Computed values

r²SCAN+rVV10 gives As-site Sc in alpha-As₂Se₃ (occupying 4e with 3 Se neighbours at an average 2.42 Å) a Bader charge of the Sc atom in charge state +2 of 1.77 e, a Bader charge of the Sc atom in charge state 0 of 1.76 e and a Bader charge of the Sc atom in charge state -1 of 1.77 e.

r²SCAN+rVV10 gives a top Sc atom (originally bonded to 5 F) carrying 2 N2H4 on 5-coordinated surface site of ScF₃ (100) (1.62 nm^2 surface supercell) (remark: a state may be metastable; includes a rearrangement of the surface) a net Bader charge on the Sc atom of 2.25 e, an overall QTAIM (Bader) charge of the ligands of 0.23 e, an outward movement of the Sc atom of 0.14 Å, a shortest Sc-surface bond distance, d_min of 2.01 Å and a no. of Sc-surface bonds left of 5.